{"formula": "ordered In0.8Ga0.2P0.6Sb0.4", "sg": "Imm2", "xc": "DFT (PBEsol)", "cell volume per atom [Å3/atom]": 27.7}
{"formula": "AlCd2KSe4", "sg": "I-4", "case": "at 2 GPa", "xc": "evGW0@r²SCAN", "calculated minimum direct energy gap [eV]": 2.640}
{"formula": "ordered Ba0.5Sr0.5WO4", "sg": "I-4m2", "xc": "LDA+U", "remark": "doubtful", "direction-averaged hole mass mh (harmonic mean) [mₑ]": 2.199}
{"formula": "Ba2MgH6", "sg": "Fm-3m", "xc": "hybrid DFT (HSE06)", "calculated minimum direct energy gap [eV]": 3.384}
{"formula": "cadmium metaborate (CdB2O4)", "sg": "Cccm", "xc": "PBEsol0+SOC", "calculated band gap [eV]": 5.56}
{"formula": "In2ScN3", "sg": "P-3m1", "case": "-0.5% biaxial strain in the (0001) plane", "xc": "MS2", "calculated minimum direct energy gap [eV]": 1.323}
{"formula": "ordered Ga0.8Al0.2As0.4Sb0.6", "sg": "Imm2", "xc": "DFT (PBEsol)", "remark": "doubtful: the gap is so narrow that the bands may be crossed or inverted", "calculated minimum direct energy gap [eV]": 0.047}
{"formula": "NiVBaSb2", "sg": "I-4m2", "xc": "DFT (PBEsol)", "net magnetic moment μ [μB/atom]": 0.22}
{"formula": "TaTiN2", "sg": "Pmma", "xc": "hybrid DFT (HSE06)", "calculated band gap [eV]": 0.00}
{"formula": "Sb2OSSe", "sg": "C2/m", "xc": "BEEF-vdW", "enthalpy of formation [eV/atom]": -0.66}
{"formula": "SnVS3Se", "sg": "Pm", "xc": "rVV10", "calculated band gap [eV]": 0.00}
{"formula": "ordered Ba0.5Sr0.5Pb2Te3", "sg": "C2/m", "case": "-3.6% uniaxial strain along [010], other dimensions held", "xc": "hybrid DFT (HSE06)", "calculated band gap [eV]": 1.73}
{"formula": "Sr3Ag2Zn2P4", "sg": "P-3m1", "xc": "PET-OMat-S (machine-learned potential)", "lowest zone-center optical phonon frequency (negative if imaginary) [cm^-1]": 47.71}
{"formula": "SnCuGe2O6", "sg": "R3", "xc": "vdW-DF3-opt2", "cell volume per atom [Å3/atom]": 11.7}
{"formula": "CsRb2NaF4", "sg": "Imm2", "xc": "DFT (r2SCAN)", "enthalpy of formation [eV/atom]": -2.80}
{"formula": "AgZrIn", "sg": "P63/mmc", "case": "on the lattice of MgZrAg", "xc": "TM", "calculated band gap [eV]": 0.00}